{"formula": "gas-phase reaction Ta(CH2Ph)Cl4 → TaCl4 + CH2Ph", "xc": "ωB97M-V//PBE0-D3(BJ)", "bond dissociation enthalpy (BDE) at 298 K [kJ mol⁻¹]": 183.3, "ΔG_rxn at 298 K and 1 bar [kJ mol⁻¹]": 124, "ΔG_rxn at 500 K and 1 bar [kJ mol⁻¹]": 83, "ΔG_rxn at 700 K and 1 bar [kJ mol⁻¹]": 42}
{"formula": "amorphous InGaZnO₄ cooled from the melt at 270 K/ps", "case": "In atom (bonded to 4 O; 3.14 Å from the defect) at an O vacancy holding one H (charge +1; as H on metal; the missing O was bonded to 2 In and 2 Ga; nearest metals Ga at 1.8 Å, In at 2.1 Å, Ga at 2.3 Å, In at 2.5 Å and In at 3.6 Å)", "xc": "r²SCAN", "remark": "not checked against measurements; a learned potential made the glass; without the cell's charged background, about 0.2 eV higher per unit of positive charge; with the core hole its sign may differ", "In 1s binding energy shift in the initial-state approximation, relative to the In mean in the pristine film [eV]": 0.09, "In 1s binding energy shift in the initial-state approximation, relative to the same atom without the defect [eV]": 0.03}